Calculated properties

Within PET-OMAD-S (machine-learned potential), ZnInAlSe3S (#1) is found to have a polycrystalline shear modulus in the Voigt-Reuss-Hill approximation of 21.30 GPa, a Young's modulus (Voigt–Reuss–Hill average) of 53.71 GPa, a highest phonon frequency at q = 0 for the cell used in the calculation of 409.4 cm⁻¹, an energy relative to the composition-weighted average of ZnInAlS4 and ZnInAlSe4 in their I-4 forms of 2.675 meV atom⁻¹, a VRH Poisson's ratio of 0.261 and a longitudinal sound speed in the polycrystalline material of 3.775 km s⁻¹.
Within MACE-MPA-0 (machine-learned potential), YInN2 (#122) is found to have a polycrystalline shear modulus in the Voigt-Reuss-Hill approximation of 30.74 GPa, a Young's modulus (Voigt–Reuss–Hill average) of 83.76 GPa, an elastic stiffness c11 of 123.6 GPa, an elastic stiffness c12 of 85.06 GPa, an elastic stiffness c13 of 92.68 GPa and an elastic stiffness c33 of 124.5 GPa.
Within SevenNet-l3i5 (machine-learned potential), SrTiP2O8 (P-3) is found to have a polycrystalline shear modulus in the Voigt-Reuss-Hill approximation of 20.32 GPa, a Young's modulus (Voigt–Reuss–Hill average) of 52.38 GPa, a VRH Poisson's ratio of 0.289, a longitudinal sound speed in the polycrystalline material of 4.487 km s⁻¹, a transverse sound velocity v_t of the polycrystalline aggregate of 2.445 km s⁻¹ and a Debye temperature from elastic constants of 343.1 K.
Y5Ta2O12 (#12) was studied in PBEsol, where its polycrystalline shear modulus in the Voigt-Reuss-Hill approximation equals 72.23 GPa, its Young's modulus (Voigt–Reuss–Hill average) equals 188.9 GPa, its highest phonon frequency at q = 0 for the cell used in the calculation equals 759.7 cm⁻¹, its VRH Poisson's ratio equals 0.308, its longitudinal sound speed in the polycrystalline material equals 6.270 km s⁻¹ and its transverse sound velocity v_t of the polycrystalline aggregate equals 3.304 km s⁻¹.